formula; space group; system; functional; result
AlGaO3; R-3; Si_Al, 1/8 substitution; PBE; "lattice parameter along the a axis 4.948 Å; lattice constant c 13.51 Å; average distance from the impurity site to the 6 nearest atoms 1.834 Å; ΔV_atom/V_atom 1.167 %"
SeTe3W2; Pm; As_Te (site 1 of 6), 1/12 substitution; PBE+D3(BJ); "lattice parameter along the a axis 6.255 Å; lattice parameter b 3.403 Å; lattice constant c 13.29 Å; average distance from the impurity site to the 3 nearest atoms 2.611 Å; ΔV_atom/V_atom -1.310 %"
Mg2SnGeN4; Pc; C substituting for N (site 4 of 4), 6.25% C; PBE; "lattice parameter along the a axis 5.412 Å; lattice parameter b 6.850 Å; lattice constant c 5.742 Å; average distance from the impurity site to the 4 nearest atoms 2.153 Å; ΔV_atom/V_atom 1.000 %"
CHfTi; R3m; P_C, doped with 8.33% phosphorus and biaxially strained by +0.5% in the (0001) plane; PBE; "lattice parameter along the a axis 3.215 Å; lattice constant c 15.13 Å; average distance from the impurity site to the 6 nearest atoms 2.424 Å; ΔV_atom/V_atom 0.716 %"